Computed values

[PBE] A15 V3Pt (Pm-3n): density of states within about 0.2 eV of the Fermi level = 1.373 states/eV per atom
[PBEsol+D3(BJ)] AuIn2 (Fm-3m), +1% axial strain in the [110] direction: density of states within about 0.2 eV of the Fermi level = 0.348 states/eV per atom, mean Fermi velocity = 11.42 10⁵ m/s